At the rev-vdW-DF2 level, RbMnP (P4/nmm, #129) shows a total magnetic moment per atom of 0.00 Bohr magnetons per atom. At the PBEsol level, BaLa₂MnS₅ (I4/mcm, #140) (FM state) shows a total magnetic moment per atom of 0.56 Bohr magnetons per atom. At the PBEsol level, La₄Ni₃PtO₁₀ (P1̄, #2) (biaxially strained by -1% in the (001) plane) shows a total magnetic moment per atom of 0.16 Bohr magnetons per atom. According to r2SCAN, RuCo₂Ir₂ZnGa₂ (P4mm, #99) has a total magnetic moment per atom of 0.58 Bohr magnetons per atom. According to HSE06, CrRh₆Sn (P4/mmm, #123) has a total magnetic moment per atom of 0.19 Bohr magnetons per atom. At the HSE06 level, BeMn₄Se₃Te₂ (Imm2, #44) (remark: not the ground state) shows a total magnetic moment per atom of 2.00 Bohr magnetons per atom. At the PBEsol level, InFeGaF₆ (C2, #5) (ferromagnetic alignment) shows a total magnetic moment per atom of 0.44 Bohr magnetons per atom. At the LDA level, In₂CuCrS₄ (Amm2, #38) shows a total magnetic moment per atom of 0.57 Bohr magnetons per atom. According to LDA, FePt₂Ga (I4/mmm, #139) (uniaxial strain ε = +2% along [001]) has a total magnetic moment per atom of 0.79 Bohr magnetons per atom. At the M06-SX level, NiMoF₆ (R3̄, #148) (uniaxial strain ε = +2.4% along [0001]) shows a total magnetic moment per atom of 0.00 Bohr magnetons per atom. At the r2SCAN level, C₂CuN₂Se₂ (C2/m, #12) shows a total magnetic moment per atom of 0.10 Bohr magnetons per atom. According to B1WC, Ca₂VInAl₂S₈ (P4̄2m, #111) has a total magnetic moment per atom of 0.14 Bohr magnetons per atom. According to PBEsol, Ni3In (P63/mmc) (at 4 GPa) has a total magnetic moment per atom of 0.11 Bohr magnetons per atom. According to PBEsol+SOC, BaYMn₄P₄ (P4/mmm, #123) (pressurized to 6 GPa) has a total magnetic moment per atom of 0.53 Bohr magnetons per atom. According to r²SCAN+rVV10, Au₄MnSe₄ (I4̄2m, #121) (using the Au₄MnTe₄ cell parameters) has a total magnetic moment per atom of 0.42 Bohr magnetons per atom. According to PBE0-1/3, Mg₆MnO₈ (Fm3̄m, #225) (uniaxial strain ε = -0.5% along [001]) has a total magnetic moment per atom of 0.20 Bohr magnetons per atom.